compound	space group	method	Tc within anisotropic Migdal-Eliashberg theory at the r2SCAN level [K]
Dy2Al3Si2	No. 12	anisotropic Eliashberg theory in r²SCAN	0.0
ZrTi2Ga4	No. 139	anisotropic Eliashberg theory in r²SCAN	0.7